Simulation summary

compound; system; method; remark; ¹⁷O C_Q [MHz]; quadrupolar asymmetry
amorphous In-Ga-Zn oxide (In:Ga:Zn = 2:1:3); "O atom (bonded to 3 In and 1 Zn; 2.56 Å from the defect) at interstitial H (charge +1; as a hydroxyl; nearest metals Ga at 2.4 Å, In at 2.6 Å, In at 2.7 Å, In at 2.8 Å and In at 3.1 Å)"; r2SCAN; "such values missed their lab check; a learned potential made the glass"; -2.16; 0.56